Computed values

mBEEF gives a neutral Te vacancy (next to 1 Mo and 2 Ta) in TaMo3Se6Te2 [Cm] (24-atom cell, from the pure elements) (remark: doubtful: it includes the strain energy of another functional's geometry) a defect formation energy of 1.74 eV.

GGA-PBEsol predicts that O-site S (next to 4 V) in cubic V2Si2O7 [Fd-3m, cubic] (1 in 28) has a calculated gap between filled and empty levels of 0.000 eV.